First-principles data

When W2IrNi (Pmm2) (-1.5% uniaxial strain along [100]) is calculated with r2SCAN, the longest distance from W to its first shell of neighbours is 2.816 Å and the mean transverse strain is 0.385 %.

When Ti2WMoS2Se6 (Pmm2) (+2% biaxial strain in the (010) plane) is calculated with r2SCAN+D3(BJ), the longest distance from W to its first shell of neighbours is 2.546 Å and the strain normal to the (010) plane is -1.359 %.

We ran r2SCAN on B19 IrW (Pmma, No. 51) (-0.8% biaxial strain parallel to (001)) and found that its longest distance from W to its first shell of neighbours is 2.808 Å and its strain normal to the (001) plane is 0.554 %.

When WMgS4 (P2/c, No. 13) (-4.5% biaxial strain parallel to (100)) is calculated with r2SCAN, the longest distance from W to its first shell of neighbours is 2.532 Å and the strain normal to the (100) plane is 5.116 %.

We ran HSE06 on AlWO4 (C2/m, No. 12) (-1% biaxial strain parallel to (010)) and found that its longest distance from W to its first shell of neighbours is 2.021 Å and its strain normal to the (010) plane is 0.632 %.

We ran r2SCAN on AgW5 (Cmmm, No. 65) (+2% biaxial strain parallel to (001)) and found that its longest distance from W to its first shell of neighbours is 3.308 Å and its strain normal to the (001) plane is -1.839 %.